DFT results

With r2SCAN, we obtain for GaFe7 in No. 229 a volume of 11.9 A^3/atom.
With HSE06+D3, we obtain for GeSiSe3 in No. 12 a volume of 23.8 A^3/atom.
With r2SCAN+U+rVV10, we obtain for NiMgSiO4 olivine a volume of 10.1 A^3/atom.
With HSE06, we obtain for AgZn2O4B in No. 14 a volume of 12.4 A^3/atom.
Calculations on WThGe2 in No. 62 with r2SCAN+rVV10 yield a volume of 20.2 A^3/atom.
Calculations on ZrVGe in I4/mmm with r2SCAN yield a volume of 17.1 A^3/atom.
Calculations on Sr2GaSbO6 in I4/m with r2SCAN yield a volume of 12.2 A^3/atom.
Calculations on NbScO4 in No. 36 with r2SCAN yield a volume of 12.7 A^3/atom.
Calculations on BiS2 in No. 12 with r2SCAN+D4 yield a volume of 24.2 A^3/atom.
Calculations on PbSi3 in P-4m2 with r2SCAN yield a volume of 24.4 A^3/atom.
With r2SCAN, we obtain for SrB6 in Pm-3m a volume of 10.5 A^3/atom.
Calculations on Sc3SbS in No. 15 with r2SCAN yield a volume of 21.9 A^3/atom.